formula	space group	case	functional	remark	result
Ta2Be	I4/mcm	(101) face, d_slab = 3.8 Å	PBEsol	-	density of states within about 0.2 eV of the Fermi level 1.045 states/eV per atom
WGeSi	I4mm	(100) face, d_slab = 4.9 Å	PBE	-	density of states within about 0.2 eV of the Fermi level 0.461 states/eV per atom
Ag (silver)	-	(111)-oriented slab, ~9 Å thick, outermost Ag replaced by Fe	PBE	-	density of states within about 0.2 eV of the Fermi level 1.236 states/eV per atom; spin polarisation near the Fermi level -76.43 %; largest spin moment on one atom 3.089 μB
delafossite CoPtO2	-	-	r²SCAN+rVV10	doubtful	density of states within about 0.2 eV of the Fermi level 0.124 states/eV per atom